Calculated properties

unsupported 6-cation-layer ZrO2 (001) slab cleaved from the tetragonal P42/nmc phase, 2 adsorbed HF per face per 26 Å² surface unit cell, indices based on a 3.6 × 3.6 × 5.2 Å unit cell | r²SCAN+rVV10 (remark: not checked against measurements; it may have no barrier to the lower form; only metastable) | mean cation Bader charge in cation layer 1 (counted from the surface, mean of both faces) 2.69 e | mean cation Bader charge in cation layer 2 (counted from the surface, mean of both faces) 2.69 e | mean cation Bader charge in cation layer 3 (counted from the surface, mean of both faces) 2.69 e
free-standing cubic (P-43m) HfO2(111) slab with 5 cation layers, surface loading of 2 H2O for every 44 Å² of each face | r²SCAN+rVV10 (remark: not checked against measurements; the film left that phase as it relaxed, and what it became depends on the search; sensitive to the arrangement of H) | mean cation Bader charge in cation layer 1 (counted from the face with the higher vacuum level) 2.66 e | mean cation Bader charge in cation layer 2 (counted from the face with the higher vacuum level) 2.66 e | mean cation Bader charge in cation layer 3 (counted from the face with the higher vacuum level) 2.66 e | mean cation Bader charge in cation layer 4 (counted from the face with the higher vacuum level) 2.66 e | mean cation Bader charge in cation layer 5 (counted from the face with the higher vacuum level) 2.65 e
substrate-free Hf0.5Zr0.5O2 film 3 cation layers thick, cut parallel to the (-111) plane of the monoclinic P21/c crystal, layered order with Hf and Zr each on every other plane, no surface passivation | r²SCAN+rVV10 (remark: not checked against measurements) | mean cation Bader charge in cation layer 1 (counted from the surface, mean of both faces) 2.63 e | mean cation Bader charge in cation layer 2 (counted from the surface, mean of both faces) 2.67 e